Simulation summary

* Mo((CH3)3CN)2Cl2 adsorbed on Mo(110) precovered with 11.4 O per nm², 1.75 nm² of surface per periodic cell: rev-vdW-DF2 (remark: the layer rearranges into a higher form than its reference, and a lower one may exist; it may split as it lands; the layer has a lower arrangement that the search missed) minimum Mo-Mo bond length between adsorbate and surface 2.57 Å, smallest bond length between N of the adsorbate and Mo of the surface 2.18 Å, smallest bond length between Cl of the adsorbate and Mo of the surface 2.54 Å, maximum C-C bond length within the adsorbate 1.55 Å, intramolecular Mo–H bond length of the adsorbed species 2.16 Å, maximum Mo-N bond length within the adsorbate 2.00 Å